Computed values

hexagonal TcRu2B5 (P-6m2, hexagonal)
functional: B3LYP
calculated band gap: 0.00 eV

Li2SrCu2As2 (R-3m)
functional: PBEsol
calculated band gap: 0.00 eV

Li2Sn2O5 (C2/m)
functional: DD-r²SCANH with spin-orbit coupling
calculated band gap: 5.60 eV

trigonal CaBe2P2 (P-3m1, trigonal)
functional: HSE06
calculated band gap: 1.36 eV

orthorhombic K3InBr2Cl2 (Cmmm, orthorhombic)
functional: HSE06
calculated band gap: 4.01 eV

rhombohedral SiC (R-3m, rhombohedral)
functional: HSE06
calculated band gap: 1.78 eV
experiment: SiC (4H, P63mc): band gap = 3.26 eV (below 5 K)

tetragonal Zr2RhIrBi2 (P-4m2, tetragonal)
functional: HSE06
calculated band gap: 1.36 eV

monoclinic Rb6Cd8O11 (C2/c, monoclinic)
functional: HSE06
calculated band gap: 1.73 eV

orthorhombic Cs2SnAs2 (Ibam, orthorhombic)
functional: HSE06
calculated band gap: 1.57 eV

orthorhombic YHO (Pnma, orthorhombic)
functional: HSE06
calculated band gap: 3.98 eV
experiment: YHO (fcc): optical gap = 3.6 eV (film, direct allowed transitions, approximate value)

monoclinic LiAlSi2O6 (P2_1, monoclinic)
functional: r2SCAN
calculated band gap: 5.72 eV

BaZnPF (P4/nmm)
functional: r²SCAN+rVV10
calculated band gap: 0.70 eV

tetragonal KLi2NbS4 (I-42m, tetragonal)
functional: r2SCAN
calculated band gap: 2.45 eV

rhombohedral LaAlO3 (R-3c)
functional: r²SCAN+rVV10
calculated band gap: 4.33 eV
experiment: band gap = 5.6 eV (perovskite)

monoclinic Pb2O(SO4) (C2/m, monoclinic)
functional: HSE06
calculated band gap: 4.17 eV

monoclinic IrOsO2Br4 (C2/m, monoclinic)
functional: optB86b-vdW
calculated band gap: 0.00 eV